DFT results

r2SCAN+rVV10 run on Gd₁₀C₄Cl₁₇ (#2) finished: 5d-projected electron count per Gd site in the occupied bands = 1.7, 4f-projected electron count per Gd site in the occupied bands = 7.1, band center ε_4f − E_VBM of occupied Gd states = -5.34 eV, 2p-projected electron count per C site in the occupied bands = 3.2, band center ε_2p − E_VBM of occupied C states = -3.53 eV, 3p-projected electron count per Cl site in the occupied bands = 5.4
DFT (r2SCAN) run on Pd₄Cu₃Bi (#123) finished: elastic tensor component C11 = 204 GPa, elastic tensor component C12 = 109 GPa, elastic tensor component C13 = 138 GPa, elastic tensor component C33 = 174 GPa, elastic tensor component C44 = 60.7 GPa, elastic tensor component C66 = 42.7 GPa
r2SCAN+rVV10 run on Cs₂MgSiS₄ (#70) finished: 5p-projected electron count per Cs site in the occupied bands = 6.0, band center ε_5p − E_VBM of occupied Cs states = -7.76 eV, 3p-projected electron count per Si site in the occupied bands = 2.3, 3p-projected electron count per S site in the occupied bands = 5.0, band center ε_3p − E_VBM of occupied S states = -1.70 eV
r2SCAN+rVV10 run on CaZnPBr (#166) finished: E(VB) − E(VB−1) = 0.00 eV
DFT (r2SCAN) run on SrRh2Si2 (Fddd) finished: optical reflectivity R at 450 nm = 37 %, optical reflectivity R at 550 nm = 39 %, optical reflectivity R at 633 nm = 41 %, optical reflectivity R at 650 nm = 44 %
r2SCAN+rVV10 run on K₃Y₂ScSe₆ (#12) finished: conduction-band density-of-states effective mass = 1.5 m_e, effective density of states in the conduction band at 300 K = 4.7e+19 cm^-3, gap to the next-higher conduction band = 0.24 eV, effective mass of holes = 0.69 m_e, DOS effective mass m*_DOS (holes) = 1.3 m_e, valence-band effective DOS at 300 K = 3.8e+19 cm^-3
r2SCAN+rVV10 run on SrInBi (Pnma) finished: imaginary part of the interband dielectric function at 3 eV = 15, imaginary part of the interband dielectric function at 5 eV = 5.6
DFT (r2SCAN) run on Rb₄MgU₃O₁₂ (#229) finished: EFG asymmetry parameter η at the U site = 0.00
DFT (r2SCAN) run on Ca3TaNb3N8 (R-3m) finished: average Bader volume of Ca = 11.6 Å3, average Bader volume of Ta = 9.7 Å3, average Bader volume of Nb = 10.5 Å3, average Bader volume of N = 14.3 Å3
r2SCAN+rVV10 run on C8H14O4 (P21/c) finished: average Bader volume of C = 7.2 Å3, average Bader volume of H = 5.8 Å3, average Bader volume of O = 16.7 Å3
DFT (r2SCAN) run on ordered FeSe₀.₅S₁.₅ (#6) finished: electron effective mass along an axis tilted 5 degrees from [101] = 1.1 m_e, electron effective mass me* along the b direction = 2.5 m_e, electron effective mass along an axis tilted 6 degrees from [10−1] = 4.1 m_e
DFT (r2SCAN) run on PtAg₆ (#166) finished: lightness in the CIE L*a*b* color space = 85, color coordinate a* = 3, b* = 4, C* (CIELAB color) = 5